With PBE+D3(BJ), we obtain for a neutral V(Se) center (site 1 of 2) in ε-indium monoselenide (Se-rich environment, 32 atoms per supercell) an E_f of 2.4 eV. Calculations on a neutral Ge(i) center in ordered PtGe0.5Si0.5 (space group Pmc2_1) (32-atom supercell, referenced to the pure elements) with DFT-PBE (remark: doubtful: it includes the strain energy of another functional's geometry) yield an E_f of 4.6 eV. With DFT-PBEsol, we obtain for a neutral V(Co) center in cobalt chromite spinel (28-atom supercell, referenced to the pure elements) an E_f of -0.1 eV. Calculations on a neutral Ge(Si) center (site 1 of 7) in ordered Ge0.125Si0.875 (space group Pm) (Ge-rich environment, 32 atoms per supercell) with DFT (LDA) (remark: doubtful: it includes the strain energy of another functional's geometry) yield an E_f of 0.0 eV. Calculations on a neutral Sn(S) center (next to 3 Ti) in Ti3SnS8 (space group P-3m1) (36-atom supercell, referenced to the pure elements) with r²SCAN+rVV10 (remark: doubtful: it includes the strain energy of another functional's geometry) yield an E_f of 1.4 eV. Calculations on a neutral O interstitial in ZrTiN2 (space group R-3m) (28-atom cell, from the pure elements) with DFT-PBE yield an E_f of 0.6 eV. Calculations on a neutral V(Al) center (next to 8 Al and 4 Ta) in TiWTa4Al18 (space group Cmmm) (48-atom supercell, referenced to the pure elements) with MACE-MPA-0 (machine-learned potential) yield an E_f of 2.1 eV. With DFT-PBE, we obtain for a neutral V(O) center in alpha-tellurium dioxide (O-rich environment, 24 atoms per supercell) (remark: doubtful: it includes the strain energy of another functional's geometry) an E_f of 2.5 eV. Calculations on a neutral V(Te) center (site 2 of 4) in a sheet of Bi2Sb2SeSTe4 (20-atom supercell, referenced to the pure elements) with AM05 (remark: doubtful: it includes the strain energy of another functional's geometry) yield an E_f of 1.9 eV. Calculations on a neutral In vacancy in InGa3N4 (space group Amm2) (under -0.5% of biaxial strain in the (010) plane ({110} on the underlying cubic axes), 32-atom cell, from the pure elements) with PBE+D3 (remark: doubtful: it includes the strain energy of another functional's geometry) yield an E_f of 5.4 eV. With SevenNet-0 (machine-learned potential), we obtain for a neutral V(Al) center (site 1 of 3) in TiAl3O6 (space group R3) (40-atom supercell, referenced to the pure elements) an E_f of 0.4 eV. Calculations on a neutral Ge vacancy in Si2CGe (space group P3m1) (36-atom cell, from the pure elements) with DFT (LDA) (remark: doubtful: it includes the strain energy of another functional's geometry) yield an E_f of -1.4 eV. Calculations on a neutral V(F) center (site 2 of 3) in indium(I) tetrafluoroborate (space group Pnma) (24-atom supercell, referenced to the pure elements) with revPBE (remark: doubtful: it includes the strain energy of another functional's geometry) yield an E_f of 5.7 eV. With MACE-MPA-0+D3(BJ) (machine-learned potential), we obtain for a neutral Al vacancy in alpha-Al2O3 (space group R-3c) (40-atom cell, Al-rich) an E_f of 12.2 eV. With SevenNet-0+D3(BJ) (machine-learned potential), we obtain for a neutral V(Ge) center (site 2 of 3) in SnGe3Si2N8 (space group Pm) (28-atom supercell, referenced to the pure elements) an E_f of 8.8 eV. Calculations on a neutral Zn(i) center in Zn4GeSiO8 (space group I-4) (28-atom supercell, referenced to the pure elements) with LAK (remark: doubtful: it includes the strain energy of another functional's geometry) yield an E_f of 4.1 eV.